Computed values

a short-circuited Ir(111)/Hf0.5Zr0.5O2(111)/Ir(111) capacitor with the film in the ferroelectric Pca2_1 phase (6 cation planes thick, ordered alloy, fcc Ir strained to fit the film, abrupt single-domain model, polarization counted from cubic fluorite, with 1/2 O removed for each outermost cation at its top interface) was studied in PBEsol on r2SCAN+rVV10 geometries (remark: not checked against measurements; such voltages were far off in lab checks, mostly with the wrong sign), where its built-in voltage V_bi (top minus bottom electron barrier, D = 0) equals -0.17 V. Within rev-vdW-DF2, the band of the in-plane vibration of H bonded to three Ru (the lower in wavenumber of 2 such; one mode per cell) at the reacting site before the step SiH3* → SiH2* + H* (earlier: SiH4 dissociates at its bond to H) on bare Ru(0001) (1.0 nm² cell) (remark: not checked against measurements; other bonds also changed, which the equation doesn't show) is found to have an integrated IR absorption intensity per cell, polarised along the surface normal of 0.0 km/mol. Within r2SCAN+rVV10//rev-vdW-DF2, Ni(PF3)3* → Ni(PF3)2* + PF3* on Al-terminated Ni2Al3(10-11) (remark: the same calculation in rev-vdW-DF2 missed its lab check; no saddle was found on the path; the top lies below the separated reactants or products) is found to have an activation energy along the proposed path, from the adsorbed reactant of -0.05 eV. A Zn atom (neighbours O at 1.93, 1.94, 2.21 and 2.34 Å; H at 1.75 Å; nearest metal Ga at 2.85 Å; 1.75 Å from the defect) at an O vacancy holding two H (charge +1; as H2; the missing O was bonded to 2 Ga and 2 Zn; nearest metals Ga at 2.2 Å, Ga at 2.3 Å, Zn at 2.3 Å, Zn at 2.4 Å and Zn at 3.4 Å) in amorphous Ga-Zn oxide (Ga:Zn = 2:1) was studied in HSE06 on r2SCAN geometries (remark: a learned potential made the glass; this form is never the stable one in HSE06), where its l = 0 component of the spin population in the atom's PAW augmentation sphere equals 0.040 electrons, its α minus β p-electron population in the atom's PAW sphere equals 0.032 electrons and its d spin density integrated over the atom's PAW sphere equals 0.015 electrons. A Nb atom occupying a Ta lattice site in ferroelectric LiTaO3 in R3c was studied in HSE (remark: less sure for a partly filled d or f shell; the host's gap is unsure), where its ε(-/0) − E_v equals 4.86 eV and its E_c − ε(-/0) equals 0.57 eV. Within r2SCAN + T-matrix and Boltzmann transport, interstitial Cu in alpha-Ga2O3 in R-3c (charge +1, no free-carrier scattering, 1e20 defects/cm³, averaged over directions) (remark: this method missed its lab check on dopants that give free carriers; the defect's scattering is probably a little low; rough, as an atom is too loosely held to be harmonic) is found to have a lattice contribution to the thermal conductivity at 200 K of 20.8 W/(m·K), a lattice contribution to the thermal conductivity at 400 K of 10.2 W/(m·K) and a lattice contribution to the thermal conductivity at 600 K of 6.90 W/(m·K). the elementary step BF3* + * → BF2* + F* on Ir(100) was studied in r2SCAN+rVV10//rev-vdW-DF2 (remark: not checked against measurements), where its ΔE_rxn (species adsorbed separately) equals 0.29 eV. Within r2SCAN with semicore states, an O atom (bonded to 1 In and 3 Zn at 1.94 to 2.15 Å) in amorphous In-Zn oxide (In:Zn = 1:5) (defect-free, quenched sample 4) (remark: such values missed their lab check; a learned potential made the glass) is found to have a C_Q(¹⁷O) of -3.45 MHz. Within r2SCAN on HSE06 geometries, a Si–Mg defect pair (Si_{Al}–Mg_{Al}) in α-Al2O3 in R-3c (charge -1, spin 1/2, about C1 symmetry, nucleus: Mg with 6 O at 1.94 to 2.09 Å, part of the defect, 3.11 Å from the atom with the most spin) (remark: this charge is never the stable one; the isotropic part lacks core polarization) is found to have a ²⁵Mg isotropic hyperfine coupling constant of -0.30 MHz and an axial component b of the ²⁵Mg hyperfine tensor (A_∥ = A_iso + 2b) of -0.09 MHz. Within r²SCAN, a vacancy–Be defect pair (v_{As}–Be_{B}) in zinc-blende BAs (charge 0) (remark: such values missed their lab check; one k-point can split like atoms by about 0.3 eV) is found to have a mean initial-state As 3d binding energy shift of 3 atoms at 2.7 Å from the defect centre, relative to the pristine crystal of -0.64 eV, a mean initial-state As 3d binding energy shift of 6 atoms at 3.5 Å from the defect centre, relative to the pristine crystal of 0.04 eV and a mean initial-state As 3d binding energy shift of 3 atoms at 4.1 Å from the defect centre, relative to the pristine crystal of 0.09 eV. the aqueous oxidation of the Si-Ge bond of SiH2(GeH3)-GeH3 (a cluster model of SiGe) by H2O2 (4 further explicit waters, etchant at 1 mol/L, one-step oxidation) was studied in PBE0-D3(BJ)/SMD//B3LYP-D4 (remark: this method missed its lab check; the change with temperature is unreliable; ωB97M-V's barriers for Ge and SiGe are far above those from measured etch rates), where its lg(k/s⁻¹) per bond from Eyring theory at 80 °C and c(etchant) = 1 mol/L equals -5.3. Within r2SCAN+rVV10 with PBEsol's Born charges and ε∞, perovskite-type SrHfO3 in which indium replaces 1 of the hafnium atoms and fluorine replaces 1 of the oxygen atoms in 8 formula units (lowest arrangement found, stress-free, space group P1, pseudocubic axes a ≤ b ≤ c, single domain at 0 K and fixed strain) (remark: not checked against measurements) is found to have a dielectric constant along c between fields of ±1 MV/cm of 26.2, a dielectric polarization induced by a c-axis bias of 1 MV/cm of the stiffer polarity of 2.23 μC cm⁻², a dielectric energy density at 1 MV/cm along the stiffer of the ±c directions of 1.10 J/cm³, an induced dipole moment per unit volume at 1 MV/cm along +c or −c, whichever is dielectrically softer of 2.24 μC cm⁻² and an energy storage density at 1 MV/cm in the softer direction along the c axis of 1.11 J/cm³. Within r²SCAN, a Zn atom occupying a Ga lattice site in zinc-blende GaAs in F-43m (in its lowest form at each charge) is found to have a ΔV_rel (q = -1, E_F = E_V) of -1.3 Å^3, a V_rel (q = -1, E_F = CBM) of -19.1 Å^3, a rate of change of the formation energy with equibiaxial tensile strain in (001), charge -1, Fermi level at the top of the valence band of 7 meV/% and a strain sensitivity of the charged-state formation energy at the VBM, q = -1, uniaxial tensile stress along [110], signed per unit tensile strain of 3 meV/%. CH2C(CH)CH(ads) → CH2CCH(ads) + CH(ads) on mixed-terminated (Al/Ru) RuAl(110) was studied in optB88-vdW//rev-vdW-DF2 (remark: not checked against measurements), where its ΔE_rxn (species adsorbed separately) equals -0.73 eV. Within r²SCAN, InAs in F-43m (in shear on (110) along [001], other stresses relaxed) is found to have a ΔV/V_0 at shear strain γ = 1.4% of 0.0 %, a ΔV/V_0 at shear strain γ = 3.5% of 0.0 %, a ΔV/V_0 at shear strain γ = 7% of 0.0 %, a ΔV/V_0 at shear strain γ = 10.5% of 0.0 %, a ΔV/V_0 at shear strain γ = 14% of -0.1 % and a ΔV/V_0 at shear strain γ = 17.5% of -0.1 %. An O atom (bonded to 4 Zn; 2.92 Å from the defect) at interstitial H (charge -1; as a hydroxyl; nearest metals Zn at 2.3 Å, Zn at 2.4 Å, Ga at 2.6 Å, Zn at 2.9 Å and Ga at 2.9 Å) in Ga-Zn-O in the amorphous phase (Ga:Zn at. ratio 1:1) was studied in r²SCAN (remark: not checked against measurements; a learned potential made the glass; metals trap two of the electrons; includes a lasting rearrangement of the glass; without the cell's charged background, about 0.2 eV higher per unit of positive charge; with the core hole its sign may differ), where its O 1s binding energy shift in the initial-state approximation, relative to the O mean in the pristine film equals 0.33 eV and its initial-state oxygen 1s core-electron binding energy minus that of the same atom without the defect equals 0.71 eV.